DFT results

crystal & system & theory & remark & defect concentration n_d that lowers κ_L by 10% at 300 K [cm^-3] & defect concentration n_d that lowers κ_L by 50% at 300 K [cm^-3] \\
\hline
wurtzite aluminium nitride & Mg in an interstitial position, neutral charge state, isotropic average & r²SCAN + T-matrix and Boltzmann transport & this method missed its lab check & 2.9e+18 & 4.2e+19 \\